First-principles data

crystal  space group  system  method  remark  total spin moment ms of the cell [Bohr magnetons]  largest on-site spin moment [Bohr magnetons]
In₅As₄Sb  Cm  neutral In monovacancy (next to 4 As), 30-atom supercell  DFT-r2SCAN  doubtful: the moment doesn't fit the electron count, so bands are partly filled on this k-mesh  0.731  0.160
Ca2AlGeAs  P-1  Pb substituting for As, 1 in 6  AM05  doubtful: the moment doesn't fit the electron count, so bands are partly filled on this k-mesh  0.656  0.219